Calculated properties

formula  symmetry  case  method  remark  result
cubic InP  F-43m, cubic  complex formed by an In vacancy and a P-on-In antisite, charge 0, spin 1/2, about Cs symmetry, nucleus: P with 4 In at 2.56 to 2.58 Å, 4.07 Å from the atom with the most spin, mean of 2 alike  HSE06  a lower, rearranged state exists; the isotropic part lacks core polarization  ³¹P Fermi contact hyperfine constant 34.1 MHz; b(³¹P) (A∥ = a + 2b) 14.9 MHz
3-atom Mn cluster on the bare, p(2×2)-reconstructed Si(100) surface with buckled dimers  -  most favorable adsorption geometry found, cluster unreacted with the surface  rev-vdW-DF2  the same calculation in r2SCAN+rVV10 missed its lab check; may include a change of the surface itself; an atom lies within the surface; includes a change of depth between the clusters; the intact adatom is only metastable; the flat form isn't level  energy cost of splitting off one atom as an isolated adatom 0.20 eV
clean (0001) surface of hexagonal La2O3  -  F atom (bonded to Mo, and to La of the surface) of intact adsorbed MoF6, adsorbed at a surface density of 0.83 × 10¹⁴ per cm²  r2SCAN ΔSCF on r2SCAN+rVV10 geometries  not checked against measurements; partly dissociated, with a bond stretched by over 18%; at best metastable, as a reacted form is lower; a bond of the surface opens  F 1s BE shift, initial-state part (reference: F bonded to Mo in gas-phase MoF6) -2.75 eV
(101) face of α-cristobalite (SiO2) bearing 4.9 single silanols (≡Si–OH) per square nanometre  -  reaction O-Hf(OiPr)3* → O-Hf(OH)(OiPr)2* + MeCH=CH2 (alkene elimination; following O-H* + Hf(OiPr)4 → O-Hf(OiPr)3* + iPrOH; the grafted Hf is bonded to one O and one OH of the surface), slab area 1.63 nm² per cell  r2SCAN+rVV10  -  slab HOMO energy vs. vacuum before reaction -6.50 eV; E_LUMO − E_vac of the slab before reaction -1.33 eV; highest occupied orbital energy E_HOMO of the reacted slab (vacuum level at zero, any gaseous product desorbed) -6.41 eV; position of the reacted slab's lowest empty electronic state relative to E_vac after release of any product gas -1.40 eV
the reaction RuOF4* → RuOF3* + F* on Ru(0001) precovered with 11.8 Si per nm²  -  1.02 nm² cell  harmonic transition-state theory on r2SCAN+rVV10//rev-vdW-DF2  the same calculation in rev-vdW-DF2 missed its lab check on clean surfaces' barriers; the surface itself rearranges; an adsorbed state may be short-lived; it may split as it lands; the layer has a lower arrangement that the search missed; may be too fast, as any rise to the separated fragments isn't counted; further bonds break past the saddle  lg(k_fwd/s⁻¹) at 200 °C 12.2; lg(k_fwd/s⁻¹) at 300 °C 12.4; lg(k_fwd/s⁻¹) at 400 °C 12.5
amorphous Ga-Zn-O with Ga:Zn = 1:1  -  O atom (neighbours Ga at 1.85 Å (which has 5 O), Ga at 1.97 Å (5 O), Zn at 2.00 Å (5 O)), no defects, quench #5, broadening = 1 eV, energy calibrated to expt. ZnO peak  r2SCAN with half a core hole  not checked against measurements; a learned potential made the glass  O K-edge σ_abs at peak 1 of 4 1.01 Mb; σ_abs at O K-edge peak 2 of 4 0.84 Mb; O K-edge NEXAFS cross section at the 3rd of 4 maxima 0.91 Mb; oxygen K-edge X-ray absorption cross section at peak 4 of 4 0.81 Mb
wurtzite ZnS with Mg on 41.7% of the cation sites  -  stress-free, one quasi-random Zn28Mg20S48 cell  HSE06  not checked against measurements  thickness coupling coefficient kt² 1.6 %
amorphous In-Ga-O with In:Ga = 2:1  -  O atom (neighbours Ga at 1.93 Å (which has 6 O), Ga at 2.02 Å (5 O), In at 2.22 Å (6 O), In at 2.23 Å (6 O); 3.0 Å from the defect) at an O vacancy (charge +2; the missing O was bonded to 2 In and 1 Ga; nearest metals Ga at 2.0 Å, In at 2.2 Å, In at 2.6 Å, In at 3.0 Å and Ga at 3.4 Å)  r2SCAN  not checked against measurements; a learned potential made the glass; without the cell's charged background, about 0.2 eV higher per unit of positive charge; with the core hole its sign may differ  O 1s binding energy shift in the initial-state approximation, relative to the O mean in the pristine film -0.08 eV; O 1s binding energy shift in the initial-state approximation, relative to the same atom without the defect -0.36 eV